Crystal & System & Theory & Remark & Trap energy E_T − E_V for the 0/-1 transition, with respect to the Si₀.₇₅Ge₀.₂₅ valence band [eV] & E_C − E_t (0/-1, Si₀.₇₅Ge₀.₂₅) [eV] & 0/-1 CTL referenced to the VBM of amorphous SiO₂ [eV] & Conduction band minimum of amorphous SiO₂ minus the (0/-1) charge transition level [eV] & Trap energy E_T − E_V for the -1/-2 transition, with respect to the Si₀.₇₅Ge₀.₂₅ valence band [eV] & E_C − E_t (-1/-2, Si₀.₇₅Ge₀.₂₅) [eV] \\
\hline
V_Si near the SiO₂/Si₀.₇₅Ge₀.₂₅(110) interface (Si₀.₇₅Ge₀.₂₅ pseudomorphic to Si) & 6.7 Å into the Si0.75Ge0.25 from interface 1, at a site bonded to 2 Ge + 2 Si & HSE06 & one site in one model; this method missed its lab check & 0.55 & 0.35 & 4.37 & 3.10 & 0.82 & 0.08 \\